First-principles data

When Cu$_{4}$Ag$_{3}$Ni (P2/m) is calculated with SevenNet-0 (machine-learned potential), the incompressibility is 113 GPa.
We ran PBEsol on Au4Li4Ge (I4/mmm) and found that its incompressibility is 70 GPa.
When MnRuLaSi$_{2}$ (I$\bar{4}$m2) is calculated with LDA (remark: doubtful), the incompressibility is 136 GPa.
We ran PBEsol on NaMgYI6 (P312) (on the lattice of NaMgBiI6) and found that its incompressibility is 14 GPa.
When CoAg5 (P4/mmm) is calculated with EAM (force field), the incompressibility is 113 GPa.
When HgAt$_{2}$ (I$\bar{4}$2d) is calculated with HSE06, the incompressibility is 5 GPa.
We ran r2SCAN on MnScGe (Pnma) (remark: not the ground state) and found that its incompressibility is 90 GPa.
When Ni2CuSe6 (C2/m) is calculated with r2SCAN (remark: doubtful: it relaxed to a cell whose proportions differ from the given one's by over 8%), the incompressibility is 48 GPa.
We ran PBEsol on TiHfBr$_{6}$ (Fm$\bar{3}$m) (remark: not the ground state) and found that its incompressibility is 37 GPa.
When Ru$_{4}$Ba$_{2}$As$_{3}$P (Amm2) is calculated with r2SCAN, the incompressibility is 87 GPa.
When Zr4Fe7Ge6 (Im-3m) is calculated with MACE-MPA-0 (machine-learned potential), the incompressibility is 136 GPa.
We ran PET-OMat-S (machine-learned potential) on Nb$_{10}$W (C2/m) and found that its incompressibility is 177 GPa.
When RePd2Co (I4/mmm) is calculated with PET-OMat-S (machine-learned potential), the incompressibility is 222 GPa.
We ran HSE06 on A15 SnZr$_{3}$ (Pm$\bar{3}$n) and found that its incompressibility is 108 GPa.
When Zr3Ni4 (I4/mmm) is calculated with EAM (force field) (remark: doubtful: it relaxed to a cell whose proportions differ from the given one's by over 8%), the incompressibility is 129 GPa.
We ran HSE06 on LaKCl$_{4}$ (P4/mmm) and found that its incompressibility is 29 GPa.
When Nb$_{3}$TiB$_{2}$Sn$_{2}$ (P3m1) (lattice fixed to that of Nb$_{3}$TiC$_{2}$Sn$_{2}$) is calculated with PBEsol, the incompressibility is 185 GPa.
We ran PBEsol on Sr2MgSe3 (P-3m1) (on the lattice of Sr2MgS3) and found that its incompressibility is 83 GPa.
When SnCoMnZr (F$\bar{4}$3m) is calculated with PBEsol, the incompressibility is 182 GPa.
When CsKGe$_{2}$Bi$_{2}$ (P3m1) is calculated with PET-OMat-S (machine-learned potential), the incompressibility is 19 GPa.
We ran HSE06 on WC-type vanadium monocarbide and found that its incompressibility is 305 GPa.
We ran PBEsol on CuFe$_{2}$Ca$_{2}$ (Immm) (remark: not the ground state) and found that its incompressibility is 53 GPa.
When Ni$_{2}$MnMo (I4/mmm) is calculated with PBEsol, the incompressibility is 237 GPa.
When Al$_{2}$Ag$_{2}$Sr (P4/nmm) is calculated with PET-MAD-S 1.6 (machine-learned potential), the incompressibility is 59 GPa.
We ran PBEsol on Pt$_{3}$Pd$_{3}$V$_{2}$ (Fmmm) and found that its incompressibility is 244 GPa.
When Hg$_{5}$STe$_{4}$ (Imm2) is calculated with PBEsol, the incompressibility is 44 GPa.
When Cu$_{2}$NaKS$_{2}$ (Pnnm) is calculated with PET-OMat-S (machine-learned potential), the incompressibility is 45 GPa.
We ran PBEsol on Al$_{3}$Pd$_{2}$Sc (P6/mmm) and found that its incompressibility is 127 GPa.
We ran PBEsol on GaIr$_{2}$YCa (Imm2) and found that its incompressibility is 119 GPa.
We ran HISS on PtCu3Al4 (Im-3m) and found that its incompressibility is 149 GPa.
Experiment gives SiO2 (P41212) a bulk modulus of 11.5 GPa (α-cristobalite (cristobalite I)). We ran BEEF-vdW on α-cristobalite SiO2 (P41212) and found that its incompressibility is 19 GPa.
When FeNi$_{3}$ (I4/mmm) (lattice fixed to that of Ni$_{3}$Al) is calculated with r2SCAN, the incompressibility is 195 GPa.